DFT results

Within SOGGA11-X, stannite Cu₂ZnSiTe₄ (I4̄2m, tetragonal) is found to have a calculated largest energy gap near the Fermi level of 2.688 eV and a calculated E_LUMO − E_HOMO of 2.688 eV. In experiments on it, the band gap is 1.47 eV (tetragonal).
Within hybrid DFT (HSE06), a (100)-oriented surface of barium indium telluride (BaIn₂Te₄) (I422, tetragonal) (16.9 Å slab) is found to have a ⟨dNN⟩ of 2.919 Å, a geometric slab thickness excluding atomic radii of 16.15 Å and a shortest interatomic contact of 2.796 Å.
A neutral Na interstitial in RbNaPtF6 (P312) (27-atom cell, from the pure elements) was studied in DFT (LDA) (remark: doubtful: it includes the strain energy of another functional's geometry), where its formation enthalpy equals -1.72 eV.
Within DFT (LDA), GaAlBAs₃ (Cm, monoclinic) is found to have a calculated bandgap energy of 0.59 eV.
Within rVV10, a 2D sheet of TiMo₂S₃Se₃ (Cm, monoclinic) (thickness 1 layer) (remark: doubtful) is found to have an ionization potential of 5.94 eV.
A (001)-oriented surface of Mn-Pd compound MnPd₁₀ (C2/m, monoclinic) (11.8 Å slab) was studied in vdW-DF2, where its work function φ equals 5.27 eV.
Within r²SCAN+rVV10, TlMnCl3 (Pnma) is found to have a calculated bandgap energy of 2.67 eV.
A Zr-on-Y substitution (Zr_Y) in yttrium platinum antimonide (Y₂Pt₉Sb) (P4/mmm, tetragonal) (sublattice concentration 1/4) was studied in DFT (r2SCAN), where its lattice parameter a equals 4.066 Å, its cell length c equals 12.21 Å, its average distance from the dopant site to its 12 nearest neighbors equals 2.851 Å and its atomic volume change ΔΩ/Ω0 equals -0.918 %.
the Mg-Rh-Zn-Ga compound MgRh₂ZnGa₂ (P3̄m1, trigonal) was studied in DFT (r2SCAN), where its lattice parameter a equals 4.318 Å and its cell length c equals 5.341 Å.
Within DFT-PBEsol, neutral interstitial H (Hᵢ) in Y-Ag-In compound Y₃AgIn₅ (P31m, trigonal) (27-atom host supercell) is found to have a density of states within about 0.4 eV of the Fermi energy of 0.436 states/eV per atom.
An O-on-Se substitution (O_Se) in stannite Cu₂CdSnSe₄ (I4̄2m, tetragonal) (sublattice concentration 1/16) was studied in DFT (r2SCAN), where its substitution energy E_sub equals -0.39 eV.
ruthenium palladium arsenide (RuPdAs) (F4̄3m, cubic) was studied in DFT (r2SCAN), where its average volume per atom equals 15.8 Å³ per atom.
A P-on-S substitution (P_S) in Ti₂N₂S (P6₃/mmc, hexagonal) (sublattice concentration 1/6) was studied in SG4, where its density of states within about 0.4 eV of the Fermi energy equals 0.157 states/eV per atom.
Ni₈BC₃ (P422, tetragonal) was studied in DFT (LDA) (remark: doubtful: it includes the strain energy of another functional's geometry), where its ΔH_mix relative to Ni₂B (I4/mcm) and Ni₂C (I4/mcm) equals -2.397 meV atom⁻¹.
L12 FePd₃ was studied in AM05, where its density of states within about 0.2 eV of the Fermi energy equals 0.774 states/eV per atom, its spin polarization near EF equals -46.77 % and its maximum local spin moment equals 3.341 μ_B. Experimentally, it has an ordered moment of 2.73 μB (AuCu3 type, for Fe, literature value, atomic order possibly incomplete).
LaZrPd2 (P4/mmm) was studied in r²SCAN-L (remark: doubtful: it includes the strain energy of another functional's geometry), where its ΔHf equals -0.63 eV/atom.